monoclinic Hf₂TiN₂ (space group C2/m, No. 12) by r2SCAN -> mean distance from Hf to its 4 nearest neighbours 2.252 Å
tetragonal ZrHfO₄ (space group I4₁/a, No. 88) by r2SCAN (remark: doubtful: two programs disagree under PBEsol) -> mean distance from Hf to its 4 nearest neighbours 2.046 Å